| crystal | space group | system | method | result |
|---|---|---|---|---|
| BeGa2O4 | R-3, #148 | H_i | the study of a defect (r2SCAN, against HSE06's band edges) | defect's formation energy in mid-gap, under the growth that favours it 0.35 eV |
| Be3WN4 | Pmn2_1, #31 | Al_Be | the study of a defect (r2SCAN, against HSE06's band edges, with one trapped carrier's self-interaction removed) | defect's formation energy in mid-gap, under the growth that favours it 0.21 eV |
| HgZnAsI | Pmma, #51 | H_i | the study of a defect (r2SCAN+rVV10, against HSE06's band edges) | defect's formation energy in mid-gap, under the growth that favours it 1.15 eV |
| Sr3AlSb2P | Cmce, #64 | Zn_Al | the study of a defect (r2SCAN+rVV10, against HSE06's band edges, with one trapped carrier's self-interaction removed) | defect's formation energy in mid-gap, under the growth that favours it 0.60 eV |
| RaSiO3 | C2/c, #15 | N_O | the study of a defect (r2SCAN, against HSE06's band edges) | defect's formation energy in mid-gap, under the growth that favours it 1.69 eV |
| PbS | Pnma | interstitial H | the study of a defect (r2SCAN+rVV10, against HSE06's band edges) | defect's formation energy in mid-gap, under the growth that favours it 1.31 eV |
| chalcopyrite CuBSe2 | I-42d, #122 | H_i | the study of a defect (r2SCAN, against HSE06's band edges) | defect's formation energy in mid-gap, under the growth that favours it 1.40 eV |
| LiZn3InS5 | P1 | P on S's site | the study of a defect (r2SCAN, against HSE06's band edges) | defect's formation energy in mid-gap, under the growth that favours it 1.36 eV |
| ZnBe4Se5 | C2, #5 | Li_Be | the study of a defect (r2SCAN+rVV10, against HSE06's band edges, with one trapped carrier's self-interaction removed) | defect's formation energy in mid-gap, under the growth that favours it -0.25 eV |
| BaCu2GeS4 | P3_121, #152 | P_S | the study of a defect (r2SCAN, against HSE06's band edges) | defect's formation energy in mid-gap, under the growth that favours it 1.08 eV; peak energy of the acceptor's emission 1.11 eV |
| HgBe4Te5 | I-4 | interstitial H | the study of a defect (r2SCAN+rVV10, against HSE06's band edges) | defect's formation energy in mid-gap, under the growth that favours it 1.78 eV |
| wurtzite BeTe | - | Ag on Be's site | the study of a defect (r2SCAN, against HSE06's band edges, with one trapped carrier's self-interaction removed) | defect's formation energy in mid-gap, under the growth that favours it -0.02 eV |
| lutetium oxyfluoride | R-3m, #166 | Li_i | the study of a defect (r2SCAN, against HSE06's band edges) | defect's formation energy in mid-gap, under the growth that favours it -0.10 eV; mid-gap cost of interstitial Li from its element -0.48 eV |
| In2Ti2O7 | C2/m, #12 | Cl_i | the study of a defect (r2SCAN, against HSE06's band edges) | defect's formation energy in mid-gap, under the growth that favours it 2.58 eV; mid-gap cost of interstitial Cl from its element 1.38 eV |
| Zn2BeS3 | Cc | P on S's site | the study of a defect (r2SCAN+rVV10, against HSE06's band edges, with one trapped carrier's self-interaction removed) | defect's formation energy in mid-gap, under the growth that favours it 0.49 eV |
| TiGe2O6 | Pbcn | interstitial F | the study of a defect (r2SCAN, against HSE06's band edges) | defect's formation energy in mid-gap, under the growth that favours it 4.14 eV; mid-gap cost of interstitial F from its element 1.45 eV |
| ordered Hf0.5Zr0.5O2 | P-1, #2 | Au_i | the study of a defect (r2SCAN, against HSE06's band edges) | defect's formation energy in mid-gap, under the growth that favours it 5.46 eV; mid-gap cost of interstitial Au from its element 5.46 eV |
| ScNbSi2O8 | I-4m2 | interstitial H | the study of a defect (r2SCAN, against HSE06's band edges, with one trapped carrier's self-interaction removed) | defect's formation energy in mid-gap, under the growth that favours it 0.33 eV |
| Al4Sb3As | Pmn21 | interstitial H | the study of a defect (r2SCAN+rVV10, against HSE06's band edges) | defect's formation energy in mid-gap, under the growth that favours it 1.48 eV |
| TbCuS2 | P21/c | interstitial H | the study of a defect (r2SCAN+rVV10, against HSE06's band edges) | defect's formation energy in mid-gap, under the growth that favours it 1.81 eV; formation energy of interstitial H⁺ at the valence-band top 0.72 eV |
| SiBCP | P3m1, #156 | H_i | the study of a defect (r2SCAN+rVV10, against HSE06's band edges) | defect's formation energy in mid-gap, under the growth that favours it 2.24 eV |
| Cu2SiSe3 | Cmc2_1, #36 | H_i | the study of a defect (r2SCAN+rVV10, against HSE06's band edges) | defect's formation energy in mid-gap, under the growth that favours it 1.28 eV |
| ordered Mg0.5Zn0.5Te0.5Se0.5 | R3m, #160 | H_i | the study of a defect (r2SCAN, against HSE06's band edges) | defect's formation energy in mid-gap, under the growth that favours it 1.74 eV |
| Ca3SnSe4 | P2/c, #13 | As_Se | the study of a defect (r2SCAN, against HSE06's band edges, with one trapped carrier's self-interaction removed) | defect's formation energy in mid-gap, under the growth that favours it 0.65 eV |
| Sc4Hf3O12 | P-1, #2 | Cu_i | the study of a defect (r2SCAN, against HSE06's band edges) | defect's formation energy in mid-gap, under the growth that favours it 2.79 eV; mid-gap cost of interstitial Cu from its element 2.79 eV |
| K3Na2In4I9 | I4/mmm, #139 | H_i | the study of a defect (r2SCAN+rVV10, against HSE06's band edges) | defect's formation energy in mid-gap, under the growth that favours it 1.44 eV |
| monocalcium aluminate | P2_1/m, #11 | Ag_i | the study of a defect (r2SCAN, against HSE06's band edges) | defect's formation energy in mid-gap, under the growth that favours it 4.49 eV; mid-gap cost of interstitial Ag from its element 4.49 eV |
| LiMg2AlTe4 | I-42m | Li on Mg's site | the study of a defect (r2SCAN, against HSE06's band edges, with one trapped carrier's self-interaction removed) | defect's formation energy in mid-gap, under the growth that favours it -0.08 eV |
| AgCdInSe3 | Cm | interstitial H | the study of a defect (r2SCAN+rVV10, against HSE06's band edges) | defect's formation energy in mid-gap, under the growth that favours it 1.15 eV |
| CaB2O4 | P63 | interstitial Ag | the study of a defect (r2SCAN, against HSE06's band edges) | defect's formation energy in mid-gap, under the growth that favours it 5.13 eV; mid-gap cost of interstitial Ag from its element 5.13 eV |
| ZrIBr2 | C2 | interstitial H | the study of a defect (r2SCAN+rVV10, against HSE06's band edges) | defect's formation energy in mid-gap, under the growth that favours it 0.43 eV |
| TaS2Br2 | C2/m | interstitial H | the study of a defect (r2SCAN+rVV10, against HSE06's band edges) | defect's formation energy in mid-gap, under the growth that favours it 1.34 eV |